| Crystal | Space group | Method | Formation energy [eV per atom] |
|---|---|---|---|
| orthorhombic PtAsS | Pmn2<sub>1</sub>, #31 | SevenNet-l3i5 (machine-learned potential) | -0.40 |
| tetragonal Rb<sub>6</sub>Au<sub>4</sub>BrCl | I4/mmm, #139 | r²SCAN | -0.91 |
| PtGeSi | P4/nmm | optB86b-vdW | -0.37 |
| tetragonal InB<sub>3</sub>P<sub>4</sub> | P-4m2, #115 | MACE-MPA-0 (machine-learned potential) | -0.16 |